- Si(111) surface with each outermost Si atom capped by one Cl atom, O atom (in C4H10AlO; bonded to C and Al) of reacted AlMe2(OiPr) (split into C4H10AlClO (with Cl from the slab, with no bond to the surface) and CH3 (on Si)), surface concentration Γ = 0.87 nm⁻²: PBEsol ΔSCF on r2SCAN+rVV10 geometries (remark: its lab check passed, but had no case like this; other products may be lower) O 1s binding energy (referenced to the vacuum level of the adsorbate-free surface, calibrated to one measured line) 536.41 eV
- C2H6 adsorbed on the Al/Cu-terminated (001) surface of η2-CuAl, indexed with b < c < a: rev-vdW-DF2 d_C–H of the adsorbed species 1.10 Å, d(C–C) in the adsorbate 1.52 Å